formula; symmetry; lab value; functional; result
lithiated spinel MnLiO2; -; MnLiO2 (orthorhombic, Pmmn): density 4.2 g/cm³; r²SCAN+U; "ρ 4.22 g/cc; energy relative to competing phases 17 meV atom⁻¹"
Ag3SF; No. 2; -; r²SCAN+rVV10; "ρ 7.62 g/cc; energy relative to competing phases -15 meV atom⁻¹; cohesive energy per atom 3.26 eV atom⁻¹"
TiNaKGeO5; No. 129; -; r²SCAN; "ρ 3.53 g/cc; energy relative to competing phases 21 meV atom⁻¹; cohesive energy per atom 5.15 eV atom⁻¹"
Ni12Sr7Cs; No. 156; -; r²SCAN+rVV10; "ρ 4.77 g/cc; energy relative to competing phases 67 meV atom⁻¹; cohesive energy per atom 3.62 eV atom⁻¹; DOS at E_F 0.64 per eV per atom"
KHC2O; P-1; -; r²SCAN+rVV10; "ρ 2.19 g/cc; energy relative to competing phases 46 meV atom⁻¹; cohesive energy per atom 5.15 eV atom⁻¹"
Cr15AcSr15AtO64; No. 81; -; r²SCAN; "ρ 4.37 g/cc; energy relative to competing phases 32 meV atom⁻¹"
InTlCl2; No. 99; -; r²SCAN+rVV10; "ρ 5.83 g/cc; energy relative to competing phases 39 meV atom⁻¹; cohesive energy per atom 3.00 eV atom⁻¹"
H3P5O9; P-1; -; r²SCAN; "ρ 1.81 g/cc; cohesive energy per atom 4.54 eV atom⁻¹"
Ga3Zn5Th8Si10; No. 38; -; r²SCAN; "ρ 8.33 g/cc; energy relative to competing phases 34 meV atom⁻¹; cohesive energy per atom 4.83 eV atom⁻¹; DOS at E_F 0.55 per eV per atom"
AlTlS2; No. 122; -; r²SCAN; "ρ 4.87 g/cc; energy relative to competing phases 56 meV atom⁻¹; cohesive energy per atom 3.89 eV atom⁻¹"
W20Ta14CsSb4; No. 123; -; r²SCAN; "ρ 15.28 g/cc; energy relative to competing phases 93 meV atom⁻¹; cohesive energy per atom 7.29 eV atom⁻¹; DOS at E_F 0.58 per eV per atom"
K2Pt2V2OS7; Pmn21; -; r²SCAN+rVV10; "ρ 3.97 g/cc; energy relative to competing phases 93 meV atom⁻¹; cohesive energy per atom 4.54 eV atom⁻¹"